DFT results

We ran DD-PBE0 on HSE06 geometries on a Fe-on-Ti substitution in anatase titanium dioxide (charge +2, spin 2, about Cs symmetry, nucleus: Ti with 6 O at 1.89 to 2.03 Å, 3.02 Å from the atom with the most spin) (remark: hardly checked against measurements for such a metal; a lower, rearranged state exists) and found that its isotropic HFCC of titanium-47 is -1.37 MHz and its anisotropic HFCC b(⁴⁷Ti) in A∥ = A_iso + 2b is -0.23 MHz.